DFT results

ordered Sn$_{0.5}$Ge$_{0.5}$N (Ima2), -0.5% biaxial strain in the (001) plane | PBE0@PBE | computed E$_{gap}$ 1.91 eV
Pt$_3$PdGe$_2$Si$_2$ (Pm), +0.8% uniaxial strain along [100] | r2SCAN+rVV10 | computed E$_{gap}$ 0.00 eV
Cs2Au2Br5Cl (Fmm2) | WC | computed E$_{gap}$ 0.79 eV
Hf3SnO8 (Cmmm) | LDA (VWN) | computed E$_{gap}$ 1.94 eV
GeSi7 (Amm2), +1% uniaxial strain along [001] | WC | computed E$_{gap}$ 0.50 eV
CsRbSnI$_6$ (F-43m) | HSE | computed E$_{gap}$ 0.97 eV
rock-salt NaCl (Fm-3m) | GGA-PBEsol | computed E$_{gap}$ 5.02 eV; vs measured: band gap = 8.75 eV
LiSbSe$_2$ (Cm) | HSE06@PBE | computed E$_{gap}$ 0.15 eV
ordered FeAs$_{0.5}$Sb$_{0.5}$ (Amm2), +3% biaxial strain in the (001) plane | r²SCAN | computed E$_{gap}$ 0.00 eV
AlB2 (P6/mmm), -4.5% biaxial strain in the (0001) plane | GGA-PBEsol | computed E$_{gap}$ 0.00 eV
high quartz (SiO$_2$), +1% biaxial strain in the (10-10) plane | r²SCAN | computed E$_{gap}$ 6.22 eV; vs measured: unstrained SiO2 (α-quartz, P3121): band gap = 8.9 eV
Ba3Ti2PbO9 (Cmmm) | r²SCAN | computed E$_{gap}$ 1.75 eV